Simulation summary

Q: What does PET-OMat-S (machine-learned potential) give for Ge5C3 (space group Cm, no. 8) ((001)-plane biaxial strain: -1%)?
A: The energy relative to the unstrained cell is 1.794 meV/atom and the mean in-plane stress, positive in tension is -1.884 GPa.

Q: What does r2SCAN+SOC give for SrCaNI (space group P-3m1) (-1% biaxial strain in the (0001) plane)?
A: The energy relative to the unstrained cell is 1.949 meV/atom and the mean in-plane stress, positive in tension is -1.278 GPa.

Task: estimate the SOGGA result for rock salt InN ((110)-plane biaxial strain: -2.4%).
Answer: energy relative to the unstrained cell 17.82 meV/atom and mean in-plane stress, positive in tension -9.596 GPa

Q: What does vdW-DF-C09 give for LaBN2 (space group R-3m, no. 166) ((10-10)-plane biaxial strain: -2.25%)?
A: The energy relative to the unstrained cell is 10.43 meV/atom and the mean in-plane stress, positive in tension is -4.312 GPa.